| Formula | Space group | Functional | CBM effective mass [m_e] |
|---|---|---|---|
| FrAlO2 | Fd-3m | AM05 | 0.27 |